Simulation summary

compound, system, theory, remark, O K-edge absorption cross section at the 1st of 2 peaks [Mb], peak absorption cross section at the oxygen K edge (2nd peak out of 2) [Mb]
amorphous InGaZnO4, "O atom (neighbours Ga at 1.90 Å (which has 4 O), Ga at 2.00 Å (5 O), In at 2.11 Å (5 O), Zn at 2.25 Å (5 O)), defect-free, quenched sample 3, 1 eV broadening, energy scale calibrated to ZnO's measured peak", r²SCAN with half a core hole, not checked against measurements; a learned potential made the glass, 1.07, 1.16